Computed values

We ran TM on Sc3In4Si2 (P-62m, #189) and found that its density of states within about 0.2 eV of the Fermi energy is 0.524 states/eV per atom. When Hf3S2SeTe3 (R3, #146) (biaxially strained by -3% in the (0001) plane) is calculated with rVV10, the density of states within about 0.2 eV of the Fermi energy is 0.311 states/eV per atom, the E(ε) − E(0) is 17.57 meV per atom and the half-trace of the in-plane stress tensor (compression negative) is -3.509 GPa. We ran HSE06 on BaIr2Sb2 (I4/mmm, #139) and found that its density of states within about 0.2 eV of the Fermi energy is 0.424 states/eV per atom, its Hill-averaged shear modulus GH is 38.50 GPa, its Young's modulus E in the Hill approximation is 98.78 GPa, its elastic stiffness constant C11 is 158.3 GPa, its elastic stiffness constant C12 is 60.85 GPa and its elastic stiffness constant C13 is 52.14 GPa. When Ta2NbRu (P4/mmm) is calculated with SCAN, the density of states within about 0.2 eV of the Fermi energy is 0.469 states/eV per atom and the mean Fermi velocity ⟨vF⟩ is 5.995 10⁵ m/s. We ran WC on ScPdZn (Cmcm, #63) and found that its density of states within about 0.2 eV of the Fermi energy is 0.586 states/eV per atom. When Cu2GeS3 (Imm2, #44) (under uniaxial strain of -2.25% in the [010] direction) is calculated with r²SCAN, the density of states within about 0.2 eV of the Fermi energy is 0.070 states/eV per atom, the E(ε) − E(0) is 3.305 meV per atom and the uniaxial stress (+ tensile, − compressive) is -2.524 GPa. We ran MS0 on CaYPt2 (P4/mmm, #123) (under uniaxial strain of -1.5% in the [001] direction) and found that its density of states within about 0.2 eV of the Fermi energy is 0.409 states/eV per atom, its mean Fermi velocity ⟨vF⟩ is 7.340 10⁵ m/s, its E(ε) − E(0) is 1.150 meV per atom and its uniaxial stress (+ tensile, − compressive) is -1.367 GPa. We ran PBEsol on Ta5Fe (P4/mmm, #123) and found that its density of states within about 0.2 eV of the Fermi energy is 0.821 states/eV per atom, its spin polarization P close to the Fermi level is 5.33 %, its Hill-averaged shear modulus GH is 69.57 GPa, its Young's modulus E in the Hill approximation is 188.5 GPa, its elastic stiffness constant C11 is 304.9 GPa and its elastic stiffness constant C12 is 185.4 GPa. When Pb5Si2C (P3m1) is calculated with HISS (remark: doubtful), the density of states within about 0.2 eV of the Fermi energy is 0.276 states/eV per atom. We ran LDA on In3AlP2N2 (Cmm2, #35) and found that its density of states within about 0.2 eV of the Fermi energy is 0.093 states/eV per atom. We ran r²SCAN on Li2Hg2PSb (R3m, #160) (under uniaxial strain of -1.5% in the [1-100] direction) and found that its density of states within about 0.2 eV of the Fermi energy is 0.064 states/eV per atom, its E(ε) − E(0) is 0.899 meV per atom and its uniaxial stress (+ tensile, − compressive) is -0.874 GPa. When BaZn2Ge2 (Fmmm, #69) is calculated with HSE12s, the density of states within about 0.2 eV of the Fermi energy is 0.165 states/eV per atom. We ran rVV10 on HfTi2C2 (R-3m, #166) and found that its density of states within about 0.2 eV of the Fermi energy is 0.589 states/eV per atom. We ran rVV10 on HfSeTe (P3m1, #156) and found that its density of states within about 0.2 eV of the Fermi energy is 0.185 states/eV per atom and its mean Fermi velocity ⟨vF⟩ is 3.232 10⁵ m/s. We ran HSE06 on Sn2In2STe4 (P-3m1) and found that its density of states within about 0.2 eV of the Fermi energy is 0.030 states/eV per atom. We ran HSE06 on Mg4RhPd2Au (R-3m, #166) (under uniaxial strain of -1% in the [0001] direction) and found that its density of states within about 0.2 eV of the Fermi energy is 0.370 states/eV per atom, its E(ε) − E(0) is 0.927 meV per atom and its uniaxial stress (+ tensile, − compressive) is -1.711 GPa. When AuBiOTe (Cmme) (at 4.5 GPa) is calculated with PBEsol+D3(BJ), the density of states within about 0.2 eV of the Fermi energy is 0.029 states/eV per atom. We ran HSE06 on cubic Laves phase LaRu2 and found that its density of states within about 0.2 eV of the Fermi energy is 0.643 states/eV per atom. We ran PBEsol on Pt3Zn2Sb (P-3m1) and found that its density of states within about 0.2 eV of the Fermi energy is 0.313 states/eV per atom, its Hill-averaged shear modulus GH is 34.62 GPa, its Young's modulus E in the Hill approximation is 96.20 GPa, its elastic stiffness constant C11 is 255.5 GPa, its elastic stiffness constant C12 is 139.5 GPa and its elastic stiffness constant C13 is 131.2 GPa. We ran PBEsol on MoAg3 (Pmmm) and found that its density of states within about 0.2 eV of the Fermi energy is 0.702 states/eV per atom, its Hill-averaged shear modulus GH is 50.75 GPa, its Young's modulus E in the Hill approximation is 137.2 GPa, its polarization-averaged intraband plasma energy is 4.694 eV, its orientation-averaged ρλ product is 12.41 10⁻¹⁶ Ω m² and its VRH Poisson's ratio is 0.351. We ran r²SCAN+rVV10 on Zr2S3Te (P3m1, #156) (biaxially strained by -1% in the (0001) plane) and found that its density of states within about 0.2 eV of the Fermi energy is 0.219 states/eV per atom, its E(ε) − E(0) is 2.211 meV per atom and its half-trace of the in-plane stress tensor (compression negative) is -1.316 GPa. We ran SG4 on TiMoN (P4/nmm, #129) and found that its density of states within about 0.2 eV of the Fermi energy is 0.623 states/eV per atom, its Hill-averaged shear modulus GH is 127.9 GPa, its Young's modulus E in the Hill approximation is 330.6 GPa, its elastic stiffness constant C11 is 437.6 GPa, its elastic stiffness constant C12 is 120.5 GPa and its elastic stiffness constant C13 is 201.9 GPa. When RuB (P-6m2, #187) (biaxially strained by +1.2% in the (11-20) plane) is calculated with rev-vdW-DF2, the density of states within about 0.2 eV of the Fermi energy is 0.283 states/eV per atom, the mean Fermi velocity ⟨vF⟩ is 6.460 10⁵ m/s, the E(ε) − E(0) is 6.116 meV per atom and the half-trace of the in-plane stress tensor (compression negative) is 7.904 GPa. When VTiSiC3 (P3m1, #156) (shear strain of +1.2% between the [11-20] and [1-100] directions) is calculated with r²SCAN, the density of states within about 0.2 eV of the Fermi energy is 0.398 states/eV per atom, the E(ε) − E(0) is 0.574 meV per atom and the tangential stress is 1.331 GPa. When HfTaMo4 (Cmmm) is calculated with PBEsol, the density of states within about 0.2 eV of the Fermi energy is 0.512 states/eV per atom, the Hill-averaged shear modulus GH is 107.1 GPa, the Young's modulus E in the Hill approximation is 278.2 GPa, the polarization-averaged intraband plasma energy is 6.580 eV, the orientation-averaged ρλ product is 8.740 10⁻¹⁶ Ω m² and the VRH Poisson's ratio is 0.298. When CuS (F-43m, #216) is calculated with HSE06, the density of states within about 0.2 eV of the Fermi energy is 0.679 states/eV per atom and the mean Fermi velocity ⟨vF⟩ is 5.971 10⁵ m/s. When VRh (Cmmm, #65) (under uniaxial strain of +1.6% in the [001] direction) is calculated with HSE06, the density of states within about 0.2 eV of the Fermi energy is 0.212 states/eV per atom, the mean Fermi velocity ⟨vF⟩ is 4.381 10⁵ m/s, the E(ε) − E(0) is 3.685 meV per atom and the uniaxial stress (+ tensile, − compressive) is 5.576 GPa. We ran r²SCAN+SOC on Y2NS (R3m, #160) and found that its density of states within about 0.2 eV of the Fermi energy is 0.457 states/eV per atom and its mean Fermi velocity ⟨vF⟩ is 3.708 10⁵ m/s. We ran rSCAN on IrPt (P4/nmm) and found that its density of states within about 0.2 eV of the Fermi energy is 1.059 states/eV per atom and its mean Fermi velocity ⟨vF⟩ is 4.742 10⁵ m/s. We ran r²SCAN on Ni6AlAs (P4/mmm, #123) and found that its density of states within about 0.2 eV of the Fermi energy is 0.682 states/eV per atom. When Mn4Pd4Ge (I4/mmm, #139) is calculated with PBEsol+SOC (remark: not the ground state), the density of states within about 0.2 eV of the Fermi energy is 0.736 states/eV per atom, the largest single-site spin moment (m_max) is 3.697 Bohr magnetons and the maximum on-site orbital magnetic moment (absolute value) is 0.023 Bohr magnetons. When InAl3N3Sb (Pm, #6) is calculated with rMS-RPBEl, the density of states within about 0.2 eV of the Fermi energy is 0.159 states/eV per atom.